DFT results

Calculations on Ba1 O6 Sr1 Ti2 [Cm, #8] (uniaxial strain ∥ [100]: -1%) with rigid-ion Morse (force field) (remark: doubtful) yield an E(ε) − E(0) of 0.948 meV per atom and a uniaxial tensile stress (negative in compression) of -2.506 GPa.

Calculations on a sheet of SnSe (+2% biaxial strain in its plane) with DFT (r2SCAN) (remark: doubtful: it relaxed to a cell whose proportions differ from the given one's by over 8%) yield a conduction band minimum below the vacuum level of 3.22 eV.

Calculations on C2 Nb1 Ta1 [R3̄m, #166] (under uniaxial strain of -2.25% in the [11̄00] direction, other dimensions fixed) with DFT (r2SCAN) yield a density of states within about 0.2 eV of the Fermi energy of 0.313 states/eV per atom and an average Fermi velocity of 7.998 10⁵ m/s.

Calculations on V1 Zr2 [P6̄m2, #187] with DFT (PBEsol) yield a mean atomic volume of 19.2 A^3/atom.

With DFT (PBE), we obtain for Bi1 P1 Zn3 [Pmm2, #25] ((001) biaxial strain, ε = +1.6%) (remark: doubtful) an E(ε) − E(0) of 1.806 meV per atom.

With DFT (PBE), we obtain for Co2 Ge1 Hf3 [Fd3̄m, #227] a highest spin magnetic moment among all atomic sites of 0.000 μB.

With rSCAN, we obtain for Bi [P4/nmm, #129] (remark: doubtful) a density of states within about 0.2 eV of the Fermi energy of 0.631 states/eV per atom and a relative energy E_rel (reference: Pm3̄m structure) of -14.76 meV per atom.

With SevenNet-0 (machine-learned potential), we obtain for Al2 As1 P1 [P3m1, #156] a mean atomic volume of 22.2 A^3/atom.

With optB88-vdW, we obtain for Se1 Te7 V2 W2 [Pm, #6] a mean atomic volume of 25.5 A^3/atom.

With WC, we obtain for Al2 Ge1 Pt9 [P3̄m1, #164] a density of states within about 0.4 eV of the Fermi energy of 0.469 states/eV per atom.

With DFT (PBE), we obtain for Al1 Co1 La2 O6 [P4/mmm, #123] (remark: doubtful) a highest spin magnetic moment among all atomic sites of 0.999 μB.

Calculations on cubic BaCl2 [Fm-3m] (+0.75% uniaxial strain along [001]) with HSE06@PBE yield a calculated band gap E_g of 6.71 eV.